Simulation summary

We ran r2SCAN+rVV10 on triclinic C<sub>10</sub>H<sub>18</sub>Cu<sub>3</sub>N<sub>4</sub>O<sub>16</sub>P<sub>4</sub> (P-1) and found that its E<sub>hull</sub> is 209 meV atom⁻¹, its energy of cohesion is 4.67 eV per atom and its ρ is 2.56 g/cc.
We ran DFT-r2SCAN on hexagonal UPdIn (P-62m) and found that its total DOS at the Fermi energy calculated with SOC is 0.88 per eV per atom.